DFT results

With mBEEF, we obtain for a neutral Sn vacancy defect (Vac_Sn) in primitive-mixed CuAu Cu2ZnSnS4 (32-atom cell, chemical potentials of the pure elements) (remark: doubtful: it includes the strain energy of another functional's geometry) a defect formation energy of 3.26 eV.
Calculations on neutral Te on the Se site (Te_Se) in orthorhombic Pb2 Se1 Te1 in Pmmn (32-atom cell, chemical potentials of the pure elements) with PET-MAD-S 1.6 (machine-learned potential) yield a defect formation energy of 0.39 eV.
With rVV10, we obtain for a neutral Sn vacancy defect (Vac_Sn) in rhombohedral Cs2 O3 Sn2 in R-3m (28-atom cell, chemical potentials of the pure elements) (remark: doubtful: it includes the strain energy of another functional's geometry) a defect formation energy of 4.33 eV.
With r²SCAN, we obtain for a neutral In-on-Zn antisite in Au2Zn2In in P4/mbm (30-atom cell, from the pure elements) a defect formation energy of 0.30 eV.
Calculations on a neutral Y vacancy in Ca3Y in P4/nmm (32-atom cell, Ca-rich) with SevenNet-l3i5 (machine-learned potential) yield a defect formation energy of 1.23 eV.
With LDA, we obtain for a neutral Ca vacancy defect (Vac_Ca) in monoclinic Br4 Ca1 Sn1 in C2/m (36-atom cell, chemical potentials of the pure elements) a defect formation energy of 6.70 eV.
With PBEsol, we obtain for a neutral B vacancy (next to 3 Fe and 6 Ni) in FeNiB in Pmma (36-atom cell, from the pure elements) a defect formation energy of 1.48 eV.
With HSE06, we obtain for a neutral Ge vacancy (site 1 of 2) in SnGe2Te3 in P3m1 (24-atom cell, from the pure elements) (remark: doubtful: it includes the strain energy of another functional's geometry) a defect formation energy of 0.26 eV.
With r2SCAN+D3(BJ), we obtain for a neutral Te vacancy defect (Vac_Te) (6-fold site) in orthorhombic Ba1 Ca1 Mg1 Te3 in Cmcm (36-atom cell, chemical potentials of the pure elements) a defect formation energy of 3.95 eV.
Calculations on a neutral I interstitial in Y6RuI10 in P-1 (34-atom cell, from the pure elements) with PBEsol (remark: doubtful) yield a defect formation energy of -0.70 eV.
Calculations on a neutral Ge vacancy (site 4 of 4) in SnGe7 in P-4m2 (32-atom cell, Sn-rich) with PET-OMat-S (machine-learned potential) yield a defect formation energy of 2.33 eV.
With PBEsol, we obtain for neutral Mn on the Cr site (Mn_Cr) in cubic Cr1 Ga1 Mn2 in Fm-3m (32-atom cell, chemical potentials of the pure elements) (remark: doubtful: the run may have ended in a false, metastable or unconverged electronic or spin state) a defect formation energy of 0.08 eV.
With PBEsol, we obtain for a neutral Rh vacancy defect (Vac_Rh) (13-fold site) in tetragonal Al1 Rh3 in P4/mbm (32-atom simulation cell, Al-rich chemical potentials) a defect formation energy of 1.48 eV.
Calculations on a neutral La vacancy defect (Vac_La) in tetragonal Ir3 La2 Pt1 Sn4 in P-4m2 (30-atom cell, chemical potentials of the pure elements) with PET-MAD-S 1.6 (machine-learned potential) yield a defect formation energy of 4.02 eV.
With HSE06, we obtain for a neutral interstitial O atom (O_i) in tetragonal Ir1 Pd3 in I4/mmm (32-atom simulation cell, Ir-rich chemical potentials) (remark: doubtful: it includes the strain energy of another functional's geometry) a defect formation energy of 1.30 eV.
With MACE-MPA-0 (machine-learned potential), we obtain for a neutral As interstitial in InAlAsSb in R3m (28-atom cell, from the pure elements) a defect formation energy of 1.96 eV.